Calculated properties

Formula  Space group  System  Method  Remark  Result
an extra Co atom in borophosphosilicate glass with three B and two P to 14 Si  -  charge -1, Fermi level at mid-gap, mean over cells' lowest sites  r²SCAN  not checked against measurements; the glass is a bond-switching model  insertion energy relative to bulk Co 3.02 eV; E_sol (ref. free Co atom) -1.61 eV
amorphous In-Ga-Zn oxide (In:Ga:Zn = 4:1:1)  -  O atom (bonded to 4 In; 3.36 Å from the defect) at an O vacancy with one H 2.6 Å away (charge -1; as H on metal; the missing O was bonded to 3 In and 1 Zn; the metals nearest to the vacant site are Ga at 1.7 Å, In at 1.7 Å, In at 2.5 Å, In at 2.9 Å and Zn at 3.2 Å)  LAK on r2SCAN geometries  such values missed their lab check; a learned potential made the glass; metals trap two of the electrons, and in HSE06 such forms are almost never as stable as charge +1  C_Q(¹⁷O) -1.98 MHz
Si at the [11̄0]-tilt Σ11 (332) symmetric grain boundary in fcc Cu  -  on Cu sites, solute coverage 3.34 atoms/nm²  r²SCAN  -  smallest distance between an silicon atom and any copper atom 2.36 angstrom; minimum Si–Si separation 2.53 angstrom; Q_Bader of solute Si 0.14 e; normal expansion relative to the clean grain boundary -0.04 angstrom
a shorted capacitor of polar (Pca21) Hf0.5Zr0.5O2 (111) between Ir(111) electrodes  -  6 cation planes thick, ordered alloy, fcc Ir strained to fit the film, abrupt single-domain model, polarization counted from cubic fluorite, polarized from bottom to top, with one O vacancy just above cation plane 4 from the bottom (by its place in the cubic fluorite), on a site that is threefold in the bulk, one per 45 Å², neutral cell, planes counted from the interface that the polarization points away from  r2SCAN+rVV10  not checked against measurements; the defect may be spread over several sites  out-of-plane polar displacement of cations relative to anions in cation layer 1 -0.18 angstrom; out-of-plane polar displacement of cations relative to anions in cation layer 2 -0.11 angstrom; out-of-plane polar displacement of cations relative to anions in cation layer 3 -0.09 angstrom; out-of-plane polar displacement of cations relative to anions in cation layer 4 0.06 angstrom; out-of-plane polar displacement of cations relative to anions in cation layer 5 0.19 angstrom; out-of-plane polar displacement of cations relative to anions in cation layer 6 0.27 angstrom
gas-phase dissociative ionization e⁻ + Sb(NMe2) → Sb + NMe2⁺ (rearranged) + 2 e⁻  -  -  ωB97M-V//ωB97X-D3(BJ)  not checked against measurements; a ground state's spin is unsure  minimum energy thermochemically required for the reaction at 0 K 7.63 eV
decomposition of surface-bound RuF₅ to surface-bound RuF₄ and F on Ru(0001) with 5.9 coadsorbed CH₃ per nm²  -  in-plane cell area 1.02 nm²  rev-vdW-DF2  -  transition-state Ru–F bond length for the bond being broken 2.61 angstrom; magnitude of the imaginary frequency at the transition state in the rigid-slab approximation 134 1/cm; q_ads(TS), net Bader charge -1.74 e; ΔZPE‡ (forward) -0.03 eV
diamond cubic Si  Fd3̄m  Au–Li complex (Au_Si–Liᵢ), charge +1, spin 3/2, about C3v symmetry, nucleus: Si with 4 Si at 2.34 to 2.35 Å, 6.08 Å from the atom with the most spin, mean of 3 alike  r2SCAN on HSE06 geometries  the ground state is unsure; the isotropic part lacks core polarization  ²⁹Si Fermi contact term -5.13 MHz; silicon-29 dipolar hyperfine coupling constant (A∥ − A_iso)/2 -1.48 MHz
wurtzite AlN  -  Ga–Li complex (Ga_Al–Li_Al), charge -1, spin 1/2, about Cs symmetry, nucleus: N with 3 Al at 1.82 to 1.84 Å and 1 Li at 1.95 Å, 3.36 Å from the atom with the most spin  r2SCAN on HSE06 geometries  in a test radical the isotropic part was over 25% off the all-electron value  isotropic hyperfine parameter A_iso of ¹⁴N 2.39 MHz; ¹⁴N anisotropic hyperfine constant b (A∥ = a + 2b) 1.66 MHz
isolated slab with 8 metal-atom layers built from bulk ferroelectric Pca21 HfO₂ in the (101) orientation  -  polar axis [001], HF-covered surfaces (3 HF/36 Å² each)  r2SCAN+rVV10  not checked against measurements; it may have no barrier to the lower form; only metastable  relaxation of the metal-layer spacing d_7,8 compared with the bulk crystal (first layer on the positive side of the polarization) 4.8 %
HI/RhSi(011) (MnP-type, b < a < c setting, Si-terminated) with 8.8 I/nm² preadsorbed  -  in-plane cell area 1.58 nm²  rev-vdW-DF2  this method missed its lab check on clean surfaces; an adsorbed state may be short-lived; it binds differently on the clean surface  coverage-induced change in adsorption energy from the clean surface (positive if weaker) 0.15 eV
rocksalt MgO/ZnO (111) superlattice  -  (m, n) = (1, 1) cation planes, stress σ = 0, SG R3̄m, pc axes a ≤ b ≤ c  PBEsol  the same calculation in r2SCAN+rVV10 missed its lab check  soft-mode frequency ωs in the a direction 163 1/cm; frequency of the soft mode polarized along b 163 1/cm; wavenumber of the soft transverse optical phonon polarised along c 163 1/cm; soft-mode fraction of the ionic dielectric constant along a 0.30; Δε_soft/ε_ion along b 0.30; ratio of the soft-mode dielectric strength to the ionic permittivity along c 0.30
Al(Me-amd) adsorbed on Al/Cu-terminated θ-CuAl2(101)  -  Me-amd: N,N'-dimethylacetamidinate  RPBE//rev-vdW-DF2  the same calculation in rev-vdW-DF2 missed its lab check  formation energy ΔEf with respect to solid aluminum and gaseous CH₄, NH₃ and H₂ 4.47 eV